Computed values

When an S atom (in F3S; bonded to 3 F, and to 3 Ir of the surface) of reacted SF4 (split into F3S (on Ir) and F (on Ir)) on clean (111) surface of iridium (coverage 0.98 × 10¹⁴ cm⁻²) is calculated with RPBE ΔSCF on r2SCAN+rVV10 geometries (remark: not checked against measurements; other products may be lower), the ΔBE(S 2p3/2) vs. S bonded to 4 F in gas-phase SF4, after adding the work function Φ of the adsorbate-free surface is -5.59 eV. We ran PBEsol ΔSCF on r2SCAN+rVV10 geometries on an S atom (bonded to 2 C, and to Ti of the surface) of intact adsorbed thiophene on bare (100) face of TiN (coverage 0.86 × 10¹⁴ cm⁻²) (remark: not checked against measurements) and found that its core-level S 2p3/2 binding-energy shift (relative to S bonded to 2 C in gaseous thiophene, after adding the adsorbate-free surface's work function) is -3.88 eV. When an S atom (bonded to O and 2 Cl, and to Co of the surface) of intact adsorbed SOCl2 on bare CoSi2(111), ending in a Si-Co-Si trilayer (coverage 0.91 per nm²) is calculated with r2SCAN ΔSCF on r2SCAN+rVV10 geometries (remark: not checked against measurements; at best metastable, as a reacted form is lower), the S 2p3/2 binding energy shift vs. gaseous SOCl2 (reference S bonded to O and 2 Cl) after adding the work function of the surface without the adsorbate is -3.55 eV, the initial-state part of the S 2p3/2 shift (relative to S bonded to O and 2 Cl in gaseous SOCl2, after adding the adsorbate-free surface's work function) is 0.28 eV and the final-state (screening) part of the S 2p3/2 shift (relative to S bonded to O and 2 Cl in gaseous SOCl2, after adding the adsorbate-free surface's work function) is -3.83 eV. We ran r2SCAN ΔSCF on r2SCAN+rVV10 geometries on an S atom (bonded to H and C, and to Ti of the surface) of intact adsorbed EtSH on hydroxylated (001) surface of anatase TiO2 with 4.7 terminal OH groups per nm² (coverage 0.78 × 10¹⁴ cm⁻²) (remark: not checked against measurements; the real surface's full reconstruction is left out) and found that its S 2p3/2 binding energy minus that of S attached to H and C in gaseous CH3CH2SH is -0.21 eV, its initial-state part of the S 2p3/2 shift (relative to S bonded to H and C in gaseous EtSH) is 1.54 eV and its final-state (screening) part of the S 2p3/2 shift (relative to S bonded to H and C in gaseous EtSH) is -1.75 eV. We ran HSE06 ΔSCF on r2SCAN+rVV10 geometries on an S atom (bonded to H and C, and to Hf of the surface; accepting an H bond from N) of intact adsorbed EtSH on aminated monoclinic HfO2(001), with 3.8 bridging NH2 and 3.8 bridging OH per nm² (coverage 0.95 per nm²) (remark: not checked against measurements; the surface is metastable, as it has a lower form) and found that its S 2p3/2 binding energy minus that of S attached to H and C in gaseous CH3CH2SH is -0.56 eV. When an S atom (in F4S, which has no bond to the surface; bonded to 4 F) of reacted SF6 (split into F4S (with no bond to the surface) and 2 × F (on Si)) on Si0.5Ge0.5(100)-(2×1), with one H on each dimer atom (coverage 0.82 per nm²) is calculated with PBEsol ΔSCF on r2SCAN+rVV10 geometries (remark: not checked against measurements; one random arrangement of the alloy; other products may be lower; less sure, as electrons probably drifted into a level that the hole pulls down; a charge-transfer final state, so the main line may lie higher), the S 2p3/2 chemical shift referenced to the sulfur atom bonded to 6 F in the free SF6 molecule is -6.06 eV. When an S atom (bonded to O and Si of the surface) of adsorbed atomic S on amorphous SiO2 with 4.1 OH per nm² (coverage 0.69 per nm²) is calculated with PBEsol ΔSCF on r2SCAN+rVV10 geometries (remark: not checked against measurements; one small patch, and a learned potential made the glass; the surface is metastable, as it has a lower form; a bond of the surface opens), the S 2p3/2 chemical shift referenced to the sulfur atom bonded to 2 H in the free H2S molecule is -0.41 eV. We ran r2SCAN ΔSCF on r2SCAN+rVV10 geometries on an S atom (bonded to H and C, and to Ge of the surface) of intact adsorbed EtSH on pristine p(2×2)-reconstructed Ge(100) with buckled dimers (coverage 0.78 × 10¹⁴ cm⁻²) (remark: not checked against measurements; less sure, as electrons probably drifted into a level that the hole pulls down) and found that its S 2p3/2 binding energy minus that of S attached to H and C in gaseous CH3CH2SH is -0.29 eV and its final-state (screening) part of the S 2p3/2 shift (relative to S bonded to H and C in gaseous EtSH) is -2.79 eV. When an S atom (bonded to H and C, and to 2 Rh of the surface) of intact adsorbed BuSH on clean (111) surface of rhodium (coverage 1.01 × 10¹⁴ cm⁻²) is calculated with PBEsol ΔSCF on r2SCAN+rVV10 geometries (remark: not checked against measurements; at best metastable, as a reacted form is lower), the core-level S 2p3/2 binding-energy shift (relative to S bonded to H and C in gaseous BuSH, after adding the adsorbate-free surface's work function) is 0.16 eV. We ran r2SCAN ΔSCF on r2SCAN+rVV10 geometries on an S atom (in CH3S; bonded to C, and to 2 Ru of the surface) of reacted MeSH (split into CH3S (on Ru) and H (on Ru)) on bare (110) face of RuAl (coverage 1.00 × 10¹⁴ cm⁻²) (remark: not checked against measurements; other products may be lower) and found that its core-level S 2p3/2 binding-energy shift (relative to S bonded to H and C in gaseous MeSH, after adding the adsorbate-free surface's work function) is -2.39 eV, its initial-state part of the S 2p3/2 shift (relative to S bonded to H and C in gaseous MeSH, after adding the adsorbate-free surface's work function) is 1.52 eV and its final-state (screening) part of the S 2p3/2 shift (relative to S bonded to H and C in gaseous MeSH, after adding the adsorbate-free surface's work function) is -3.91 eV. We ran r2SCAN ΔSCF on r2SCAN+rVV10 geometries on an S atom (in CH3O2S; bonded to 2 O and C, and to Ru of the surface) of reacted MeSO3H (split into CH3O2S (on Ru) and OH (on Ru)) on clean (0001) surface of ruthenium (coverage 0.99 × 10¹⁴ cm⁻²) (remark: not checked against measurements; other products may be lower) and found that its core-level S 2p3/2 binding-energy shift (relative to S bonded to 3 O and C in gaseous MeSO3H, after adding the adsorbate-free surface's work function) is -3.56 eV, its initial-state part of the S 2p3/2 shift (relative to S bonded to 3 O and C in gaseous MeSO3H, after adding the adsorbate-free surface's work function) is -0.28 eV and its final-state (screening) part of the S 2p3/2 shift (relative to S bonded to 3 O and C in gaseous MeSO3H, after adding the adsorbate-free surface's work function) is -3.28 eV. When an S atom (in C4H9S; bonded to C, and to 3 W of the surface) of reacted BuSH (split into C4H9S (on W) and H (on W)) on clean (110) surface of tungsten (coverage 0.88 × 10¹⁴ cm⁻²) is calculated with r2SCAN ΔSCF on r2SCAN+rVV10 geometries (remark: not checked against measurements; other products may be lower), the core-level S 2p3/2 binding-energy shift (relative to S bonded to H and C in gaseous BuSH, after adding the adsorbate-free surface's work function) is -1.17 eV, the initial-state part of the S 2p3/2 shift (relative to S bonded to H and C in gaseous BuSH, after adding the adsorbate-free surface's work function) is 2.41 eV and the final-state (screening) part of the S 2p3/2 shift (relative to S bonded to H and C in gaseous BuSH, after adding the adsorbate-free surface's work function) is -3.58 eV.